Calculated properties

Compound & Symmetry & Method & Result \\
\hline
Ga$_{4}$SbAs$_{3}$ & #215 & PET-OMAD-S (machine-learned potential) & volume 24 Å³ per atom \\
SnPbSSe & #26 & rVV10 & highest Γ-point phonon frequency of the simulation cell 256.8 1/cm; m$_{h}$* (harmonic average over directions) 0.789 m_e \\